Simulation summary

Q: What does ωB97X-D3(BJ) give for the gas-phase reaction Ru(C2H5)Cp(CO) + Si(OOH)(OSiH3)3 → RuH(OOSi(OSiH3)3)(C2H5)Cp(CO) (second reactant: a molecular model of a hydroperoxide; surface modeled: silica) (remark: a species has a lower, rearranged form)?
A: The q(Ru) (Hirshfeld, product) is 0.43 e.

Q: What does HSE06 (partly with r²SCAN force constants) + T-matrix and Boltzmann transport give for N at an interstitial site in cubic diamond (carbon) (neutral, 1 unpaired electron, 1e20 defects/cm³) (remark: the same calculation in r2SCAN missed its lab check; leaves out scattering by the defect's spin or reorientation; from a small supercell, whose images affect the defect strongly)?
A: The phonon thermal conductivity at 200 K is 2040 W/mK, the phonon thermal conductivity at 400 K is 707 W/mK and the phonon thermal conductivity at 600 K is 546 W/mK.

Q: What does scalar-relativistic LDA give for an isolated pair of neutral Nb and Au atoms (lowest electronic state found, head-on collision, by centre-of-mass energy) (remark: not checked against measurements)?
A: The distance of closest approach at 1 eV is 1.871 Å, the distance of closest approach at 3 eV is 1.801 Å, the distance of closest approach at 10 eV is 1.648 Å, the distance of closest approach at 30 eV is 1.447 Å, the distance of closest approach at 100 eV is 1.194 Å and the distance of closest approach at 300 eV is 0.964 Å.

Q: What does transition-state theory on optB88-vdW//r²SCAN+rVV10 give for bis(ethylcyclopentadienyl)ruthenium adsorbed on a full inhibitor layer of ethanol (bound by EtOH → C2H5O* + ½ H2; 5.4 per nm²) on Co(0001) (clean surface) (1.47 nm² cell, gas at 10 Pa) (remark: not checked against measurements; with estimated vibrations)?
A: The log10 θ_mol,eq (fractional, non-reactive) at 250 °C is -7.6.

Q: What does r2SCAN give for the O self-interstitial in IGZO (space group P2/m, no. 10) (with its cations ordered, net spin 0 μB at charge +2 and 1 μB at charge +1) (remark: one charge would lose its carrier to a band; one vibration describes it poorly; such values missed their lab check)?
A: The effective phonon energy ħΩ in charge state +2, along the +2/+1 configuration coordinate is 35 meV and the effective phonon energy ħΩ in charge state +1, along the +2/+1 configuration coordinate is 27 meV.

Q: What does LAK + defect scattering theory give for off-center H_Si in dinickel silicide (space group Pnma, no. 62) (remark: not checked against measurements)?
A: The isotropic average of the dilute-limit defect resistivity per at.% is 15.3 μΩ cm per at.%.

Task: estimate the harmonic transition-state theory on RPBE//rev-vdW-DF2 result for the reaction step from RhCl(PF3)2* and BH2* to Rh(PF3)2* and BH2Cl* on the Rh(111) facet (remark: further bonds break past the saddle).
Answer: log10(kf/s⁻¹) at 200 °C, per site at unit coverages 8.8, log10(kf/s⁻¹) at 300 °C, per site at unit coverages 9.5, log10(kf/s⁻¹) at 400 °C, per site at unit coverages 10.0 and log10 of the reverse rate constant in s⁻¹ at 300 °C, per site at unit coverages 9.0

Q: What does PBEsol + Landauer transport give for the hcp-Re (31-43) twin GB (remark: the same calculation in r2SCAN missed its lab check)?
A: The RA is 1.24 fΩ m², the average electron reflection coefficient is 60.2 % and the area-normalised Landauer conductance, G/A is 0.4862 ×10¹⁵ S/m².

Task: estimate the HSE06 on r²SCAN+rVV10 geometries result for monoclinic Hf0.5Zr0.5O2, space group P21/c, doped with gallium (6.25% of cation sites) and containing 1.56% compensating oxygen vacancies (clamped to the polar phase's (001) plane at -1% biaxial strain, in its own lowest orientation, one quasi-random Hf15Zr15Ga2O63 cell) (remark: not checked against measurements).
Answer: calculated E_gap (counting any defect levels) 5.41 eV

Task: estimate the HSE06 on r²SCAN geometries result for a Zn atom (bonded to 5 O at 2.02 to 2.47 Å) in amorphous In-Ga-Zn oxide (In:Ga:Zn = 2:2:1) (defect-free, quenched sample 4) (remark: such values missed their lab check; a learned potential made the glass).
Answer: C_Q (e²qQ/h) of ⁶⁷Zn 5.8 MHz

Q: What does DLPNO-CCSD(T)/CBS//B3LYP-D4 plus ωB97M-V/SMD solvation with no outer waters and a literature proton hydration energy give for the aqueous equilibrium [Y(H2O)8]³⁺ ⇌ [Y(OH)(H2O)7]²⁺ + H⁺ (remark: the same calculation in ωB97M-V/SMD missed its lab check; the method's mean absolute error on like measurements is 4.4 log units)?
A: The pK_a at 25 °C is 8.3.

Q: What does CCSD(T)//PBE0-D3(BJ) give for the gas-phase reaction TaCl5(AsH3) → TaCl5 + AsH3 (remark: not checked against measurements)?
A: The ΔH_diss(298 K) of the bond is 46.4 kJ/mol.

Q: What does r2SCAN give for Al-substituted polar orthorhombic Hf0.5Zr0.5O2 with Al on 6.25% of cation sites and 1.56% of the O sites vacant to compensate it ((001) film at +1% biaxial strain, one quasi-random Hf15Zr15Al2O63 cell) (remark: not checked against measurements)?
A: The calculated E_gap (counting any defect levels) is 4.01 eV.

Task: estimate the transition-state theory on r²SCAN+rVV10 result for the reaction MoO2Cl2 → MoO2Cl2* (in which the surface's O-Si bond parts) at a full inhibitor layer of (dimethylamino)trimethylsilane (bound by SiMe3(NMe2) → SiC3H9* + C2H6N*; 0.7 per nm²) on dried a-SiO2 with strained, exposed Si sites and 1.4 free OH/nm² (1.45 nm² cell, gas at 10 Pa) (remark: not checked against measurements; an unconfirmed saddle; one patch of a glass that a learned potential made; the slab has a lower form; with estimated vibrations).
Answer: Arrhenius activation energy referenced to the adsorbed state at 400 °C 0.79 eV, log10 of the pre-exponential factor for the reaction from the adsorbed state in s⁻¹ at 400 °C 12.4, log10 of the forward rate constant from the adsorbed state (s⁻¹) at 400 °C 6.5, decadic logarithm of the reverse reaction rate constant, k in s⁻¹, at 400 °C 1.1 and log10 of the site-normalised forward rate (s⁻¹) at 400 °C, reverse step neglected -0.4

Task: estimate the scalar-relativistic r²SCAN result for an isolated pair of neutral Cl and Sc atoms (lowest electronic state found, positive if the Sc end is positive).
Answer: permanent dipole moment (PDM) at R = 0.45 Å 6.50 D, permanent dipole moment (PDM) at R = 0.5 Å 0.65 D, permanent dipole moment (PDM) at R = 0.6 Å 1.98 D, permanent dipole moment (PDM) at R = 0.7 Å 1.37 D, permanent dipole moment (PDM) at R = 0.8 Å 1.17 D and permanent dipole moment (PDM) at R = 0.9 Å 1.24 D

Task: estimate the r²SCAN+rVV10 result for wurtzite GaN with Li on 2.08% of the cation sites and Ti on 4.17% of the cation sites (stress-free, one quasi-random Ga45Ti2LiN48 cell, single domain) (remark: not checked against measurements).
Answer: piezoelectric tensor component e33 0.83 C/m2, piezoelectric tensor component e31 -0.42 C/m2, piezoelectric tensor component e15 -0.29 C/m2 and piezoelectric stress constant e31,f of a clamped thin film -0.65 C/m2

Q: What does r²SCAN+rVV10 give for one Pd atom on free-standing monolayer h-BN with a 21.8° tilt boundary of pentagons and heptagons, with B-B bonds (at the transition state for passing through)?
A: The z − z_mid, with z_mid the mid-plane of the sheet is -0.20 Å, the QB(Pd) is -0.26 e, the Hirshfeld spin moment of Pd is 0.00 μB, the total spin magnetic moment is 0 μB, the shortest Pd-N distance is 1.95 Å and the shortest Pd-B distance is 1.96 Å.

Task: estimate the PBEsol ΔSCF on r²SCAN+rVV10 geometries result for a surface Mo atom (bonded to 10 Mo, and to Cl and Ti of the adsorbate; level with the adsorbate-free surface's top heavy atom; one of 4 alike) beside reacted TiCl4 (split into Cl2Ti (on Mo) and 2 × Cl (on Mo)) on bare Mo(110) (coverage 0.89 per nm²) (remark: its lab check passed, but had no case like this; other products may be lower).
Answer: Mo 3d5/2 binding energy (referenced to the Fermi level, calibrated to one measured line) 227.65 eV and ΔEB(Mo 3d5/2) relative to the substrate line -0.25 eV

Q: What does r²SCAN+rVV10 give for tetrakis(dimethylamido)hafnium adsorbed on a full inhibitor layer of hexanethiol (bound by HexSH + OH* → C6H13S* + H2O; 4.2 per nm²), less one molecule per cell, on amorphous HfO2 with 6.7 OH per nm² (1.19 nm² cell) (remark: not checked against measurements; one patch of a glass that a learned potential made; the reference layer relaxed to a lower form)?
A: The molecular E_ads, negative for exothermic adsorption is -0.78 eV.

Task: estimate the r²SCAN on HSE06 geometries result for Ge on the Al site in corundum (alumina) (charge 0, spin 1/2, about C3 symmetry, nucleus: Al with 6 O at 1.85 to 1.97 Å, 3.59 Å from the atom with the most spin, mean of 3 alike) (remark: this charge is never the stable one).
Answer: ²⁷Al quadrupolar coupling constant 2.15 MHz and net unpaired spin inside the atomic Voronoi polyhedron 0.002 electrons

Task: estimate the r²SCAN+rVV10 result for SiF4 adsorbed at the bare (111) facet of Cu2O (coverage 0.81 per nm², intact) (remark: distant slab atoms move, so it may depend on the cell's size; the surface is metastable, as it has a lower form).
Answer: sum of the net atomic Bader charges over the adsorbate 0.02 e and ΔE_vac on adsorption 0.40 eV

Task: estimate the PBE0-D3(BJ) on r²SCAN+rVV10 geometries result for one NH3 molecule in organosilicate glass (SiCOH) in porous form (methyl:Si = 2:3, cell formula Si27C18O45H54) (at one cell's bottleneck, centred 2.69 Å from the nearest atom of the undisturbed glass, closest contact H to O 2.36 Å) (remark: not checked against measurements; the glass is a bond-switching model; the top is approximate, as no saddle converged).
Answer: bottleneck energy of the easiest permeation path through the glass, relative to the permeant in vacuum -0.27 eV and diffusion energy barrier ΔE_diff (top of the easiest pathway through the glass, with the lowest-energy site as zero) 0.13 eV

Task: estimate the r²SCAN+rVV10 result for monoclinic HfO2, space group P21/c, doped with cadmium (6.25% of cation sites) and containing 3.12% compensating oxygen vacancies (stress-free, one quasi-random Hf30Cd2O62 cell).
Answer: unit-cell angle β 98.8 ° and average volume per cation 34.55 Å^3

Task: estimate the rev-vdW-DF2 result for AlH3 adsorbed on the (100) facet of RuAl with Al as the terminating layer (remark: this method missed its lab check on binding energies).
Answer: Gibbs adsorption energy within the harmonic approximation at 200 °C and 10 Pa -1.13 eV, Gibbs adsorption energy within the harmonic approximation at 300 °C and 10 Pa -0.88 eV and Gibbs adsorption energy within the harmonic approximation at 400 °C and 10 Pa -0.62 eV